DFT results

Within r2SCAN+rVV10 on rescaled rev-vdW-DF2 geometries, P substituting for one Mo atom at a depth of 1.2 Å in Si-terminated hexagonal MoSi2(10-11) (P relaxes off the site) (remark: the same calculation in rev-vdW-DF2 missed its lab check on pure metals; a host atom moved far off its site) is found to have a substitutional impurity formation energy (μ_P set by gaseous PH3 minus 3/2 H2, μ_Mo by bulk solid Mo) of 1.60 eV and an E_seg (vs. equivalent site 4.6 Å deep, negative when this site is preferred) of -2.96 eV.
Within HSE06 (relaxed in HSE06), an interstitial O2 molecule in amorphous In2O3 (at a site beside a void where it rests at charge 0 as a triplet O2 molecule, with O bonded to no metal, and O bonded to no metal, Fermi level at the conduction band minimum, against O2 gas) (remark: a learned potential made the glass; not checked against measurements, and a related check on crystals missed; without dispersion; one site in one model) is found to have a defect formation energy E^f[X^q] for q = 0 of 0.95 eV and a defect formation energy E^f[X^q] for q = -1 of 1.35 eV.
Within r2SCAN + harmonic transition-state theory, H diffusing interstitially in tetragonal Ti2N in P42/mnm (no tunneling, in the fastest direction, along [001]) (remark: not checked against measurements; rough, as the barrier is comparable to kT) is found to have a common logarithm of the diffusion constant in m² s⁻¹ at 100 °C of -6.9, a common logarithm of the diffusion constant in m² s⁻¹ at 400 °C of -6.6, a common logarithm of the diffusion constant in m² s⁻¹ at 800 °C of -6.4, a diffusion E_a (local Arrhenius slope, 400 °C) of 0.06 eV and a log10 D_0 (D_0 in m²/s, T = 400 °C) of -6.2.
Within HSE06//r2SCAN+rVV10, a rearranged form of amorphous Al2O3 with OH, after replacing 5.4 OH per nm² by Cl (1.11 nm² cell) (remark: a rebuilt layer, which a real surface needn't reach; one patch of a glass that a learned potential made) is found to have a valence-band maximum (VBM) of the upper half-slab on the absolute vacuum scale of -8.68 eV and a lowest unoccupied state in the upper half of the slab, referenced to the vacuum level of -3.34 eV.
An interstitial B atom in c-Si (charge +1, no free-carrier scattering, 1e20 defects/cm³) was studied in r2SCAN + T-matrix and Boltzmann transport (remark: this method missed its lab check on dopants that give free carriers), where its average rate of phonon scattering by defects at 1 THz equals 0.014 ns⁻¹, its average rate of phonon scattering by defects at 1.5 THz equals 0.091 ns⁻¹, its average rate of phonon scattering by defects at 2 THz equals 0.37 ns⁻¹, its average rate of phonon scattering by defects at 3 THz equals 4.6 ns⁻¹, its average rate of phonon scattering by defects at 4 THz equals 42 ns⁻¹ and its average rate of phonon scattering by defects at 6 THz equals 130 ns⁻¹.
Within rev-vdW-DF2, an adlayer of NH3 on the Si-terminated (110) surface of Mo5Si3 (1.01 nm² cell) (remark: a forced packing, past saturation) is found to have a work function of the adsorbate-covered surface at 6.0 per nm² of 2.17 eV and an average Bader charge per adsorbate at a coverage of 6.0 nm⁻² of -0.10 e.
Within LC-ωPBE, a Si dangling bond (backed by two N and one O) near the interface of Si4O5N2 on Si(001) (1.9 Å into the amorphous Si4O5N2 from interface 1, total charge 0, reaction: Si• + HCl → Si-Cl + H) (remark: one path at one site in one model; an end point may not be fully relaxed; not checked against measurements) is found to have an E_a (forward) of 1.05 eV, a backward barrier of 0.86 eV and a reaction energy (negative = exothermic) of 0.18 eV.
A Si atom (bonded to 4 O at 1.60 to 1.65 Å; 2.5 Å into the amorphous SiO2 from the Si0.5Ge0.5/SiO2 interface at the channel's lower face) in a stack of HfO2/SiO2 bilayer on (001)-oriented Si0.5Ge0.5 epitaxially strained to the Si lattice was studied in PBEsol ΔSCF on HSE06 geometries (remark: atoms' shifts narrowly missed their lab check; one small model of the interface; the alloy is an ordered stand-in; the frozen core made Si's shifts 12% too large in test molecules; includes this model's interface dipole), where its Si 2p chemical shift from the average binding energy in the bulk-like region of the Si0.5Ge0.5 equals 2.85 eV, its Si 2p XPS shift (initial-state part, referenced to the average peak position inside the Si0.5Ge0.5) equals 0.89 eV and its final-state (relaxation) component of the Si 2p chemical shift referenced to the mean peak position inside the Si0.5Ge0.5 equals 1.96 eV.
Within B3LYP-D4/C-PCM, the first transition state in the aqueous cleavage of the Hf-N bond of Hf(NH2)3-NHHf(NH2)3 (a cluster model of a nitrogen-rich nitride of Hf) by HF with H3O⁺ (3 further explicit waters, etchant at 1 mol/L, its parts already together, a path on which the metal first binds the new group; at this point: Hf-F forms) is found to have a r(Hf–N_leaving) of 2.230 angstrom, a modulus of the imaginary frequency ω_i of 122 cm⁻¹, a r(Hf–F, forming) of 2.948 angstrom and an angle between the forming bond and the leaving-group bond of 68 deg.
A Ga atom (bonded to 4 O at 1.84 to 1.87 Å) (the higher in coupling of 2 such) in amorphous InGaZnO4 (cooled at 270 K/ps) (defect-free, quenched sample 2) was studied in r2SCAN with semicore states (remark: such values missed their lab check; a learned potential made the glass), where its NQCC C_Q for Ga-71 equals 9.6 MHz.
In substituting for B at the (111) coherent twin boundary in cubic BAs in F-43m (a rotation twin, charge 0) was studied in r2SCAN (VASP) (remark: not checked against measurements), where its E_seg at the site nearest the fault plane, negative for binding equals -0.156 eV and its change in the fault energy per 1% of sites (of the B sites, estimated for a dilute random solution) equals -0.4 mJ/m².
Ti(OiPr)4 adsorbed on bare monoclinic ZrO2(-111) (coverage 0.56 per nm², intact) was studied in r2SCAN+rVV10 in VASP (remark: not checked against measurements; at best metastable, as a reacted form is lower in r2SCAN+rVV10), where its E_ad (negative values indicate attraction to the surface) equals -3.76 eV.
Within r2SCAN with HSE06 band edges, an interstitial Ti atom in monoclinic InAl7N8 in Cm (an ordered alloy) (remark: a lower state may be missing; less sure for a partly filled d or f shell; the host's gap may be too narrow) is found to have an ε(2+/+) − E_v of 3.72 eV and an E_c − ε(2+/+) of 0.81 eV.
Within LAK ΔSCF on r2SCAN geometries, a Ga atom (with a share of the trapped electrons; neighbours O at 1.84, 1.86 and 1.94 Å; nearest metal Ga at 2.47 Å; 2.68 Å from the defect) at an O vacancy holding one H (charge -1; as H on metal; the missing O was bonded to 1 In, 1 Ga and 2 Zn; nearest metals In at 1.8 Å, Zn at 2.0 Å, Zn at 2.3 Å, Ga at 2.7 Å and Ga at 3.5 Å) in amorphous indium gallium zinc oxide with an atomic ratio of In:Ga:Zn = 2:1:1 (remark: not checked against measurements; a learned potential made the glass; it may ionize in a larger cell; metals trap two of the electrons, and in HSE06 such forms are almost never as stable as charge +1; without the cell's charged background, about 0.2 eV higher per unit of positive charge) is found to have a ΔBE(Ga 2p) relative to the Ga mean in the defect-free film of -0.83 eV.
Within rev-vdW-DF2, an ordered monolayer of the carboxylic acid C12H24O2 (R-COOH → RCOO* + ½ H2, R = undecyl) on bare Mo(110) (4.77 molecules per nm², 1 per cell) (remark: this kind of calculation missed its lab check; such changes were mostly too negative; a carboxylate has bent over, and binds through its carbon too) is found to have an overlayer-induced change in work function ΔW of -0.82 eV.
Within rev-vdW-DF2, the decomposition of surface-bound CO2 to surface-bound CO and O on Ir(111) already carrying 9.7 O adatoms per nm² (1.03 nm² cell) (remark: not checked against measurements; the layer rearranges into a higher form than its reference, and a lower one may exist; the search may have missed a lower arrangement of the layer) is found to have a ΔE_rxn (species adsorbed separately) of 1.04 eV.
Within LAK on r2SCAN geometries, an O atom (bonded to 3 In and 1 Zn at 1.99 to 2.31 Å) in amorphous indium gallium zinc oxide with an atomic ratio of In:Ga:Zn = 3:1:2 (defect-free, quenched sample 7) (remark: such values missed their lab check; a learned potential made the glass) is found to have an electric quadrupole coupling constant C_Q of the O-17 nucleus of 2.53 MHz.
Within CCSD(T)//ωB97X-D3(BJ), the gas-phase dissociative ionization e⁻ + CF3COMe → CF3C(O)CH2 + H⁺ + 2 e⁻ (parent molecule: 1,1,1-trifluoroacetone) is found to have a thermodynamic threshold energy at 0 K of 17.70 eV.
P at the Si position in α-quartz SiO2 (in its lowest form at each charge) was studied in DFT-r2SCAN (remark: not checked against measurements), where its lowest principal value of the defect elastic dipole, q = -1, Fermi energy at the valence-band maximum (expansion positive) equals -3.1 eV, its intermediate principal value of the elastic dipole tensor (positive = expansive) for charge state -1, Fermi level at the VBM equals 2.2 eV and its P_1 in the -1 charge state for E_F = E_v (elastic dipole principal values ordered P_1 ≥ P_2 ≥ P_3, positive for dilatation of the crystal) equals 5.3 eV.
A surface Ru atom (bonded to H, 6 Al and 4 Ru; level with the adsorbate-free surface's top heavy atom; one of 2 alike) beside intact adsorbed Ti(NMe2)4 on bare RuAl(110) (coverage 1.00 per nm²) was studied in r2SCAN ΔSCF on r2SCAN+rVV10 geometries (remark: its lab check passed, but had no case like this), where its binding energy offset of the ruthenium 3d5/2 photoemission peak from the substrate's own peak equals -0.14 eV, its Ru 3d5/2 XPS shift due to initial-state effects, measured from the substrate's own peak equals -0.05 eV and its final-state term of ΔE_B(Ru 3d5/2) relative to the substrate peak equals -0.09 eV.
An O atom (bonded to 3 In and 1 Zn; 3.55 Å from the defect) at interstitial H (charge -1; as a hydroxyl; nearest metals In at 2.6 Å, In at 2.6 Å, In at 2.6 Å, In at 2.7 Å and In at 3.4 Å) in amorphous In-Ga-Zn oxide (In:Ga:Zn = 10:1:1) was studied in LAK on r2SCAN geometries (remark: such values missed their lab check; a learned potential made the glass; it may ionize in a larger cell; metals trap two of the electrons, and in HSE06 such forms are almost never as stable as charge +1), where its electric quadrupole coupling constant C_Q of the O-17 nucleus equals -1.03 MHz.
the gas-phase reaction Hf(N(CH3)2)4 + cyclo[NHSiH2NHSiH2] → Hf(cyclo[NSiH2NHSiH2])(N(CH3)2)3 + HN(CH3)2 (second reactant: a molecular model of a silazane ring of two Si; surface modeled: silicon nitride) was studied in ωB97M-V//ωB97X-D3(BJ) (remark: not checked against measurements; a structure keeps a stray imaginary mode), where its 298 K reaction enthalpy equals -33.2 kJ/mol, its reaction Gibbs energy Δ_rG at 100 °C and 1 bar equals -36.1 kJ/mol, its reaction Gibbs energy Δ_rG at 200 °C and 1 bar equals -36.7 kJ/mol, its reaction Gibbs energy Δ_rG at 300 °C and 1 bar equals -37.2 kJ/mol and its reaction Gibbs energy Δ_rG at 400 °C and 1 bar equals -37.6 kJ/mol.
an isolated HfO2(101) slab of 4 cation layers cleaved from the bulk polar orthorhombic Pmn21 phase (indexed on a 3.4 × 5.1 × 3.8 Å cell, bare, faces named by its polarization as cut) was studied in HSE06 on r2SCAN+rVV10 geometries (remark: not checked against measurements), where its energy of the parent bulk crystal relative to the bulk monoclinic (P21/c) phase equals 135.6 meV per cation.
the gas-phase dissociative ionization e⁻ + GaH3(thf) → GaH2(thf)⁺ + H + 2 e⁻ (thf: tetrahydrofuran) was studied in ωB97M-V//ωB97X-D3(BJ) (remark: not checked against measurements), where its thermodynamic threshold energy at 0 K equals 8.72 eV.
The reaction N-H* + benzaldehyde → N-(benzaldehyde·H)* on NH2/NH-terminated amorphous Si3N4 (4.3 NH2/nm², 4.3 NH/nm²) (1.16 nm² cell) was studied in ωB97M-V//r2SCAN+rVV10 (remark: not checked against measurements; its edge-sharing tetrahedra may be unusually reactive; one patch of a glass that a learned potential made; the slab has a lower form), where its final-state energy with products adsorbed, relative to reactants at infinite separation equals -1.11 eV.
the gas-phase reaction Al(mmp)3 → Al(mmp)2 + mmp (mmp: 1-methoxy-2-methyl-2-propoxo) was studied in a collision-limit estimate on PBE0-D3(BJ) (remark: not checked against measurements), where its log10 of the upper limit to the high-pressure-limit rate constant (s⁻¹) at 200 °C equals -33.0, its log10 of the upper limit to the high-pressure-limit rate constant (s⁻¹) at 300 °C equals -23.5 and its log10 of the upper limit to the high-pressure-limit rate constant (s⁻¹) at 400 °C equals -16.8.
the reaction SiH3F* → SiH3* + F* on Si-terminated NbSi2(10-12) was studied in optB88-vdW//rev-vdW-DF2 (remark: the same calculation in rev-vdW-DF2 missed its lab check), where its forward activation barrier from the adsorbed reactant equals 0.57 eV and its apparent activation barrier, referenced to the gas-phase reactant equals -0.28 eV.
Within transition-state theory on rev-vdW-DF2//r2SCAN+rVV10, tricarbonyl(cycloheptatriene)molybdenum adsorbed on a full inhibitor layer of acetylacetone (enol) (bound by Hacac → C5H7O2* + ½ H2; 2.7 per nm²), less one molecule per cell, on clean (110) surface of tungsten (1.48 nm² cell) (remark: not checked against measurements; with estimated vibrations) is found to have an Arrhenius desorption activation energy of the intact molecule at 250 °C of 3.78 eV, a base-10 logarithm of the rate constant for desorption of the intact molecule in s⁻¹ at 150 °C of -23.5, a base-10 logarithm of the rate constant for desorption of the intact molecule in s⁻¹ at 250 °C of -14.8 and a base-10 logarithm of the rate constant for desorption of the intact molecule in s⁻¹ at 350 °C of -9.0.
Within r2SCAN-D4//PBE0-D3(BJ), the gas-phase reaction CoCp(CO)(NMe3) → CoCp(NMe3) + CO (remark: this method missed its lab check; a ground state's spin is unsure) is found to have a bond dissociation enthalpy at 298 K of 161.8 kJ/mol.
Within dielectric-dependent range-separated hybrid r2SCAN, interstitial tin within the layer of free-standing single-layer 1T-SnSe2 is found to have a thermodynamically stable charge state with the Fermi level at mid-gap of 1 e, a largest stable q (signed) of 2 e and a most negative stable charge state of 0.00 e.
the reaction SiHI3* → SiI3* + H* on Ni/Si-terminated NiSi(111) was studied in RPBE//rev-vdW-DF2 (remark: further bonds break past the saddle), where its apparent activation barrier, referenced to the gas-phase reactant equals 0.45 eV.
Within ωB97M-V/SMD//B3LYP-D4 with 12 explicit outer waters and a learned potential's vibrations, the aqueous conversion of [Ce(C5H7O2)(OH)(H2O)5]⁺ (dodecahedral, doublet, ligand bound by 2 carbonyl O) to [Ce(C5H7O2)(OH)(H2O)4]⁺ (pentagonal bipyramidal, doublet, ligand bound by 2 carbonyl O) (balanced by liquid water; ligand, in any protonation state: acetylacetonate) (remark: not checked against measurements; unsure by about 10 kJ/mol) is found to have a standard free energy change ΔG° at 25 °C of 5.0 kJ/mol.